When a C atom (bonded to 3 H and N; C-N 1.46 Å) of intact adsorbed ZrCp(NMe2)3 on amorphous InGaZnO4 with 6.9 OH per nm² (coverage 0.86 per nm²) is calculated with r2SCAN ΔSCF on r2SCAN+rVV10 geometries (remark: not checked against measurements; one small patch, and a learned potential made the glass; the surface is metastable, as it has a lower form; at best metastable, as a reacted form is lower), the ΔBE(C 1s) relative to C bound to 3 H and N in CpZr(NMe2)3 vapor is -1.10 eV, the initial-state part of the C 1s shift (relative to C bonded to 3 H and N in gaseous ZrCp(NMe2)3) is 0.32 eV and the final-state (screening) part of the C 1s shift (relative to C bonded to 3 H and N in gaseous ZrCp(NMe2)3) is -1.42 eV.
We ran HSE06 ΔSCF on r2SCAN+rVV10 geometries on a C atom (in a molecule with no bond to the surface; bonded to 3 H and C) of intact adsorbed MeCHO on α-cristobalite SiO2(101) with 4.9 single silanols per nm² (coverage 0.61 per nm²) (remark: not checked against measurements; at best metastable, as a reacted form is lower) and found that its core-level C 1s binding-energy shift (relative to C bonded to 3 H and C in gaseous MeCHO) is -0.03 eV.